Calculated properties

We ran optB86b-vdW on Au2BaP2 (P2_1/m) and found that its electronic density of states near the Fermi level (within about 0.2 eV) is 0.444 states/eV per atom. When NbTiZn2 (P4/mmm) (+2% strain applied along the [100] axis) is calculated with rev-vdW-DF2, the electronic density of states near the Fermi level (within about 0.2 eV) is 0.702 states/eV per atom, the mean Fermi velocity ⟨v_F⟩ is 3.742 10⁵ m/s, the elastic strain energy is 2.482 meV/atom and the longitudinal stress in uniaxial tension (+) or compression (−) is 2.419 GPa. We ran TM on GeIr (R-3m) and found that its electronic density of states near the Fermi level (within about 0.2 eV) is 0.476 states/eV per atom and its mean Fermi velocity ⟨v_F⟩ is 6.471 10⁵ m/s. We ran hybrid DFT (HSE06) on CdY2Ag (P4/mmm) and found that its electronic density of states near the Fermi level (within about 0.2 eV) is 0.600 states/eV per atom and its mean Fermi velocity ⟨v_F⟩ is 5.096 10⁵ m/s.